{"compound": "AgNi2GaF8", "space_group": "Cmmm", "system": "neutral F vacancy (3-fold site), 24-atom cell", "method": "PBEsol+DMFT", "largest lasting magnetic moment of any d shell in the paramagnetic regime [Bohr magnetons]": 1.940, "max. instantaneous d moment [Bohr magnetons]": 1.956}
{"compound": "Heusler TaCo2Al", "method": "PBEsol+DMFT", "largest lasting magnetic moment of any d shell in the paramagnetic regime [Bohr magnetons]": 0.496, "max. instantaneous d moment [Bohr magnetons]": 1.457}
{"compound": "CrFeCo2 intermetallic", "space_group": "I-4m2, No. 119", "system": "(100) surface, thickness t = 3.5 Å", "method": "PBEsol+DMFT", "largest lasting magnetic moment of any d shell in the paramagnetic regime [Bohr magnetons]": 4.464, "max. instantaneous d moment [Bohr magnetons]": 4.533}
{"compound": "Ba2CaCu2ZnO6", "space_group": "P4/mmm", "method": "PBEsol+DMFT", "largest lasting magnetic moment of any d shell in the paramagnetic regime [Bohr magnetons]": 0.292, "max. instantaneous d moment [Bohr magnetons]": 0.811, "quasiparticle mass renormalization": 2.463}
{"compound": "zirconium molybdenum silicide (ZrMoSi)", "space_group": "Pnma, No. 62", "method": "PBEsol+DMFT", "largest lasting magnetic moment of any d shell in the paramagnetic regime [Bohr magnetons]": 0.086, "max. instantaneous d moment [Bohr magnetons]": 1.734, "quasiparticle mass renormalization": 1.060}
{"compound": "TaCoNiAl intermetallic", "space_group": "F-43m, No. 216", "method": "PBEsol+DMFT", "largest lasting magnetic moment of any d shell in the paramagnetic regime [Bohr magnetons]": 0.360, "max. instantaneous d moment [Bohr magnetons]": 1.438}
{"compound": "antiperovskite Cr3PtN", "system": "point defect S_N, 1 out of 8", "method": "PBEsol+DMFT", "largest lasting magnetic moment of any d shell in the paramagnetic regime [Bohr magnetons]": 1.135, "max. instantaneous d moment [Bohr magnetons]": 2.349}
{"compound": "ordered Mn2Zr0.5Ti0.5Se4", "space_group": "P-1, No. 2", "method": "PBEsol+DMFT", "largest lasting magnetic moment of any d shell in the paramagnetic regime [Bohr magnetons]": 4.392, "max. instantaneous d moment [Bohr magnetons]": 4.447}
{"compound": "Ti2NbCo2Al3", "space_group": "Pmm2", "method": "PBEsol+DMFT", "largest lasting magnetic moment of any d shell in the paramagnetic regime [Bohr magnetons]": 0.454, "max. instantaneous d moment [Bohr magnetons]": 1.745}
{"compound": "manganese iron boride (MnFe7B8)", "space_group": "Cm, No. 8", "method": "PBEsol+DMFT", "largest lasting magnetic moment of any d shell in the paramagnetic regime [Bohr magnetons]": 1.338, "max. instantaneous d moment [Bohr magnetons]": 2.229}
{"compound": "TiTaRuCo", "space_group": "Pmmm", "method": "PBEsol+DMFT", "largest lasting magnetic moment of any d shell in the paramagnetic regime [Bohr magnetons]": 0.872, "max. instantaneous d moment [Bohr magnetons]": 1.590}
{"compound": "Ta3WO6", "space_group": "R3", "system": "Ti substituting for Ta (site 3 of 3), 1 in 12", "method": "PBEsol+DMFT", "largest lasting magnetic moment of any d shell in the paramagnetic regime [Bohr magnetons]": 0.333, "max. instantaneous d moment [Bohr magnetons]": 1.328}
{"compound": "CrPt2Al intermetallic", "space_group": "P4/mmm, No. 123", "system": "neutral point defect V_Cr, 32-atom supercell", "method": "PBEsol+DMFT", "largest lasting magnetic moment of any d shell in the paramagnetic regime [Bohr magnetons]": 3.992, "max. instantaneous d moment [Bohr magnetons]": 4.130}
{"compound": "B2 VRu", "space_group": "Pm-3m", "method": "PBEsol+DMFT", "largest lasting magnetic moment of any d shell in the paramagnetic regime [Bohr magnetons]": 0.448, "max. instantaneous d moment [Bohr magnetons]": 1.890}
{"compound": "iron cobalt nickel selenide (FeCo2NiSe6)", "space_group": "R3, No. 146", "system": "point defect Mg_Co (site 2 of 2), 1 out of 6", "method": "PBEsol+DMFT", "largest lasting magnetic moment of any d shell in the paramagnetic regime [Bohr magnetons]": 2.042, "max. instantaneous d moment [Bohr magnetons]": 2.468}
{"compound": "As2 Ge1 Te4", "space_group": "R-3m, No. 166", "system": "point defect Ru_Ge, 1 out of 4", "method": "PBEsol+DMFT", "largest lasting magnetic moment of any d shell in the paramagnetic regime [Bohr magnetons]": 0.018, "max. instantaneous d moment [Bohr magnetons]": 1.246}